Computed values

When Pd4BiAs2PBr4 (space group P1) (2 + 2 superlattice) is calculated with GGA-PBE, the volume is 24.4 Å³/atom.

We ran rev-vdW-DF2 on a sheet of WS2 (two layers, parallel, S over S) and found that its electron affinity is 3.98 eV.

We ran rev-vdW-DF2 on a nanosheet of CoCl$_2$ (parallel bilayer, Cl-on-Cl stacking) (remark: doubtful: the gap is so narrow that the bands may be crossed or inverted) and found that its calculated band gap is 0.11 eV.

When γ-TiAl (space group P4/mmm) (1 + 1 superlattice) is calculated with GGA-PBEsol, the density is 3.942 g/cm³, the mean distance to the nearest neighbour is 2.797 Å, the lattice constant a is 2.797 Å, the lattice constant c is 4.031 Å, the mean distance from Al to its 12 nearest neighbours is 2.815 Å and the mean distance from Ti to its 12 nearest neighbours is 2.815 Å. In the lab, TiAl (tetragonal P4/mmm) shows a = 2.826, c = 4.074 Å (phase in multiphase Dy-doped Ti-Al alloy, XRD Rietveld refinement). In the lab, TiAl (γ, tetragonal, P4/mmm) shows a density of 3.84 g/cm³.

When TiPd$_2$NiSi$_4$ (space group Pm, #6) is calculated with rSCAN (remark: doubtful: the average over energy may be far from the value at the Fermi level itself, and can even change the other way), the density of states within about 0.4 eV of the Fermi level is 0.477 states/eV per atom.

We ran GGA-PBEsol on ScInGa$_2$O$_6$ (space group R3, #146) ((2,2) superlattice) and found that its formation energy is -2.27 eV/atom.

When Al2SbAs (space group P-4m2) (1 + 1 superlattice) is calculated with r²SCAN, the mean electron effective mass is 0.18 m_e.

We ran PET-OMAD-S (machine-learned potential) on Li$_4$In$_2$SbAs (space group P4/mmm, #123) ((1,1) superlattice) (remark: doubtful: it relaxed to a cell whose proportions differ from the given one's by over 8%) and found that its elastic constant C44 is 25.68 GPa.